DFT results

Calculations on Mg₃IrZn₈ (space group P3m1) with r2SCAN+rVV10 yield a N(E) within ~0.4 eV of E_F of 0.255 states/eV per atom.

With rMGGAC, we obtain for a Ge_C center (site 3 of 8) in Ta₃Si₅C₈ (space group P3m1) (x_Ge = 12.5%) a N(E) within ~0.4 eV of E_F of 0.289 states/eV per atom.

Calculations on a neutral Cᵢ center in Ca₂In₈Ga (space group P4/mmm) (33-atom host supercell) with mBEEF yield a N(E) within ~0.4 eV of E_F of 0.422 states/eV per atom.

With r2SCAN-L, we obtain for ZrFePd₄ (space group F-43m) a N(E) within ~0.4 eV of E_F of 0.992 states/eV per atom, a spin polarization ratio near the Fermi energy of -56.50 % and a highest spin moment of any atom of 3.108 μB.